First-principles data

Within r2SCAN, an O atom (bonded to 1 In and 2 Ga; to 1 In, 2 Ga and 1 Zn without the defect; 2.75 Å from the defect) at an O vacancy holding two H (charge 0; as two H on metals; the missing O was bonded to 1 In, 1 Ga and 1 Zn; nearest metals Ga at 1.9 Å, Zn at 2.3 Å, In at 2.5 Å, Ga at 2.8 Å and Ga at 3.1 Å) in amorphous InGaZnO₄ (a-InGaZnO₄) (remark: not checked against measurements; a learned potential made the glass; includes a lasting rearrangement of the glass; with the core hole its sign may differ) is found to have an initial-state O 1s core-level binding energy shift relative to the O average in the defect-free film of -0.53 eV and an O 1s binding energy shift in the initial-state approximation, relative to the same atom without the defect of -0.32 eV.